DFT results

At the Boltzmann equation in r²SCAN level, RbB3O5 (space group P41) (temperature: 300) shows a mean width of the phonons, as a share of their frequency, at 300 K by the Boltzmann equation in r2SCAN of 13.4 %.
At the Boltzmann equation in r²SCAN level, filled skutterudite CeFe4P12 (space group Im-3) shows a mean width of the phonons, as a share of their frequency, at 300 K by the Boltzmann equation in r2SCAN of 0.3 %.
According to Boltzmann equation in r²SCAN, alpha-MoCs₂O₄ (temperature: 300) has a mean width of the phonons, as a share of their frequency, at 300 K by the Boltzmann equation in r2SCAN of 66.9 %.